Formula & System & Theory & Remark & Result \\
\hline
In-Ga-Zn oxide (amorphous, 1:4:1 metal atomic ratio) & Ga atom (bonded to 4 O at 1.81 to 1.90 Å) (the highest in coupling of 3 such), quenched sample no. 6, free of defects & HSE06 on r2SCAN geometries & such values missed their lab check; a learned potential made the glass & NQCC C_Q for Ga-71 15.8 MHz \\
In-Ga-Zn oxide (amorphous, 1:3:6 metal atomic ratio) & Ga atom (bonded to 4 O; 3.50 Å from the defect) at interstitial H (charge -1; as H on metal; nearest metals Zn at 1.6 Å, Zn at 1.9 Å, Zn at 2.7 Å, Ga at 2.9 Å and Zn at 3.3 Å) & HSE06 on r2SCAN geometries & such values missed their lab check; a learned potential made the glass; usually not the lowest form at this charge; includes a lasting rearrangement of the glass & NQCC C_Q for Ga-71 17.7 MHz \\
amorphous gallium zinc oxide with an atomic Ga:Zn ratio of 2:1 & Ga atom (bonded to 4 O; 3.09 Å from the defect) at an O vacancy (charge +2; the missing O was bonded to 2 Ga and 1 Zn; nearest metals Ga at 2.0 Å, Ga at 2.3 Å, Zn at 2.5 Å, Ga at 3.1 Å and Ga at 3.4 Å) & r2SCAN meta-GGA & such values missed their lab check; a learned potential made the glass; includes a lasting rearrangement of the glass; the sign means little, as η is near 1 & NQCC C_Q for Ga-71 -8.9 MHz; quadrupole asymmetry parameter η 0.96 \\
amorphous gallium zinc oxide with an atomic Ga:Zn ratio of 1:1 & Ga atom (bonded to 4 O; 3.45 Å from the defect) at an O vacancy (charge +2; the missing O was bonded to 1 Ga and 2 Zn; nearest metals Zn at 2.5 Å, Zn at 2.5 Å, Ga at 2.8 Å, Ga at 3.1 Å and Ga at 3.4 Å) & HSE06 on r2SCAN geometries & such values missed their lab check; a learned potential made the glass; includes a lasting rearrangement of the glass & NQCC C_Q for Ga-71 17.9 MHz \\
amorphous Ga2O3 & Ga atom (bonded to 5 O; to 4 O without the defect; 3.72 Å from the defect) at interstitial H (charge -1; as H on metal; nearest metals Ga at 1.5 Å, Ga at 2.6 Å, Ga at 3.4 Å, Ga at 3.4 Å and Ga at 3.5 Å) & r2SCAN meta-GGA & such values missed their lab check; a learned potential made the glass; usually not the lowest form at this charge & NQCC C_Q for Ga-71 19.5 MHz; quadrupole asymmetry parameter η 0.73 \\
amorphous Ga-Zn oxide (Ga:Zn = 1:5) & Ga atom (bonded to 4 O; to 5 O without the defect; 3.33 Å from the defect) at interstitial H (charge -1; as a hydroxyl; nearest metals Zn at 2.5 Å, Zn at 2.6 Å, Zn at 2.7 Å, Zn at 2.8 Å and Zn at 2.9 Å) & r2SCAN meta-GGA & such values missed their lab check; a learned potential made the glass; metals trap two of the electrons, and in HSE06 such forms are almost never as stable as charge +1; includes a lasting rearrangement of the glass & NQCC C_Q for Ga-71 19.5 MHz; quadrupole asymmetry parameter η 0.40 \\
amorphous gallium zinc oxide with an atomic Ga:Zn ratio of 5:1 & Ga atom (bonded to 5 O; 3.72 Å from the defect) at interstitial H (charge -1; as a hydroxyl; nearest metals Ga at 2.4 Å, Ga at 2.6 Å, Zn at 2.6 Å, Ga at 2.7 Å and Zn at 2.9 Å) & LAK on r2SCAN geometries & such values missed their lab check; a learned potential made the glass; metals trap two of the electrons; includes a lasting rearrangement of the glass & NQCC C_Q for Ga-71 21.8 MHz \\
In-Ga-Zn oxide (amorphous, 2:1:3 metal atomic ratio) & Ga atom (bonded to 4 O at 1.81 to 1.84 Å), quenched sample no. 3, free of defects & r2SCAN meta-GGA & such values missed their lab check; a learned potential made the glass & NQCC C_Q for Ga-71 9.5 MHz; quadrupole asymmetry parameter η 0.88 \\
amorphous indium gallium oxide with an atomic In:Ga ratio of 1:1 & Ga atom (bonded to 5 O at 1.91 to 2.03 Å), quenched sample no. 8, free of defects & r2SCAN meta-GGA & such values missed their lab check; a learned potential made the glass & NQCC C_Q for Ga-71 24.0 MHz; quadrupole asymmetry parameter η 0.47 \\
amorphous In-Ga-Zn oxide (In:Ga:Zn = 1:3:2) & Ga atom (bonded to 4 O at 1.82 to 1.90 Å), defect-free, quenched sample 8 & HSE06 on r2SCAN geometries & such values missed their lab check; a learned potential made the glass & NQCC C_Q for Ga-71 -18.5 MHz \\
amorphous indium gallium oxide with an atomic In:Ga ratio of 1:5 & Ga atom (bonded to 4 O; 3.50 Å from the defect) at an O vacancy holding one H (charge -1; as H on metal; the missing O was bonded to 1 In and 2 Ga; nearest metals Ga at 1.3 Å, Ga at 2.0 Å, In at 2.2 Å, Ga at 3.5 Å and Ga at 3.6 Å) & LAK on r2SCAN geometries & such values missed their lab check; a learned potential made the glass; metals trap two of the electrons, and in HSE06 such forms are almost never as stable as charge +1 & NQCC C_Q for Ga-71 26.9 MHz \\
amorphous In-Ga-Zn oxide (In:Ga:Zn = 2:3:1) & Ga atom (with a share of the trapped electrons; neighbours O at 1.86, 1.93 and 1.94 Å; nearest metal Ga at 2.49 Å; 3.1 Å from the defect) at interstitial H (charge -1; as a hydroxyl; nearest metals In at 2.3 Å, Ga at 2.5 Å, Ga at 2.6 Å, Ga at 2.7 Å and Zn at 3.0 Å) & LAK on r2SCAN geometries & such values missed their lab check; a learned potential made the glass; metals trap two of the electrons, and in HSE06 such forms are almost never as stable as charge +1; includes a lasting rearrangement of the glass & NQCC C_Q for Ga-71 -25.5 MHz; quadrupole asymmetry parameter η 0.67 \\
In-Ga-Zn oxide (amorphous, 3:2:1 metal atomic ratio) & Ga atom (bonded to 5 O; 3.79 Å from the defect) at an O vacancy holding two H (charge 0; as two H on metals; the missing O was bonded to 2 In and 2 Ga; nearest metals Ga at 1.6 Å, Ga at 1.9 Å, In at 2.9 Å, In at 3.4 Å and In at 3.5 Å) & HSE06 on r2SCAN geometries & such values missed their lab check; a learned potential made the glass; includes a lasting rearrangement of the glass & NQCC C_Q for Ga-71 -18.7 MHz \\
In-Ga-Zn oxide (amorphous, 5:1:6 metal atomic ratio) & Ga atom (bonded to 4 O at 1.84 to 1.85 Å), quenched sample no. 7, free of defects & HSE06 on r2SCAN geometries & such values missed their lab check; a learned potential made the glass & NQCC C_Q for Ga-71 14.2 MHz \\
In-Ga-Zn oxide (amorphous, 1:2:1 metal atomic ratio) & Ga atom (bonded to 4 O; 2.95 Å from the defect) at an O vacancy holding two H (charge +2; as one H on metal and a hydroxyl; the missing O was bonded to 2 Ga and 1 Zn; nearest metals Ga at 1.6 Å, Zn at 2.7 Å, Ga at 2.8 Å, Ga at 2.8 Å and Ga at 3.1 Å) & LAK on r2SCAN geometries & such values missed their lab check; a learned potential made the glass & NQCC C_Q for Ga-71 11.2 MHz \\
amorphous In-Ga oxide (In:Ga = 1:2) & Ga atom (bonded to 4 O; 3.83 Å from the defect) at an O vacancy (charge 0; the missing O was bonded to 1 In and 2 Ga; nearest metals In at 1.6 Å, Ga at 1.7 Å, Ga at 2.4 Å, Ga at 3.2 Å and Ga at 3.7 Å) & HSE06 on r2SCAN geometries & such values missed their lab check; a learned potential made the glass & NQCC C_Q for Ga-71 -10.3 MHz \\